- 4H-silicon carbide, vanadium dopant on a silicon site paired with a chlorine dopant on a carbon site, 4H polytype, charge 0, spin 1, on the quasi-cubic site of C and the quasi-cubic site of Si, about Cs symmetry, nucleus: Si with 4 C at 1.84 to 1.93 Å, 2.7 Å from the atom with the most spin, mean of 2 alike: DD-PBE0 on HSE06 geometries (remark: the isotropic part lacks core polarization) ²⁹Si a_iso -18.8 MHz, ²⁹Si dipolar hyperfine coupling T (A∥ = a_iso + 2T) -0.79 MHz
- silicon-I, Zn_Si-Te_Si associate, charge +1, spin 1/2, about Cs symmetry, nucleus: Si with 1 Zn at 2.32 Å and 3 Si at 2.34 Å, 4.04 Å from the atom with the most spin: r2SCAN on HSE06 geometries (remark: probably depends on the cell's size; rough, as it's sensitive to the k-mesh; the isotropic part lacks core polarization) ²⁹Si a_iso 5.94 MHz, ²⁹Si dipolar hyperfine coupling T (A∥ = a_iso + 2T) -1.31 MHz
- alpha-quartz SiO2 in P3221, F on O's site next to Zr on Si's site, charge 0, spin 1/2, about C1 symmetry, nucleus: Si with 3 O at 1.61 to 1.62 Å and 1 F at 1.69 Å, 3.01 Å from the atom with the most spin: HSE06 (remark: this charge is never the stable one; the isotropic part lacks core polarization) ²⁹Si a_iso -116 MHz, ²⁹Si dipolar hyperfine coupling T (A∥ = a_iso + 2T) -12.0 MHz
- β-silicon nitride, V_N-Hf_Si associate, charge -2, spin 1/2, on the N site with 3 Si at a mean 1.74 Å, about Cs symmetry, nucleus: Si with 3 N at 1.80 to 1.82 Å, 2.62 Å from the atom with the most spin, mean of 2 alike: HSE06 (remark: the isotropic part lacks core polarization) ²⁹Si a_iso 57.9 MHz, ²⁹Si dipolar hyperfine coupling T (A∥ = a_iso + 2T) -4.62 MHz
- zinc-blende SiGe, Ir_Si, an ordered alloy, charge 0, spin 1/2, about C3v symmetry, nucleus: Si with 4 Ge at 2.40 Å, 6.9 Å from the atom with the most spin, mean of 3 alike: PBEsol on HSE06 geometries (remark: the isotropic part lacks core polarization) ²⁹Si a_iso -2.97 MHz, ²⁹Si dipolar hyperfine coupling T (A∥ = a_iso + 2T) -0.36 MHz
- HfSiO4 (hafnium silicate) in No. 141, Ti_Hf-P_Si associate, charge -2, spin 1/2, about C1 symmetry, nucleus: Si with 4 O at 1.62 to 1.63 Å, 3.46 Å from the atom with the most spin: DD-PBE0 on HSE06 geometries (remark: the isotropic part lacks core polarization) ²⁹Si a_iso -5.94 MHz, ²⁹Si dipolar hyperfine coupling T (A∥ = a_iso + 2T) -0.67 MHz
- zinc-blende GaAs in F-43m, Si on Ga's site next to a vacancy of Ga, charge -1, spin 1/2, about C1 symmetry, nucleus: Si with 4 As at 2.35 to 2.41 Å, part of the defect, 4.67 Å from the atom with the most spin: PBEsol on HSE06 geometries (remark: the isotropic part lacks core polarization) ²⁹Si a_iso 1.73 MHz, ²⁹Si dipolar hyperfine coupling T (A∥ = a_iso + 2T) 0.10 MHz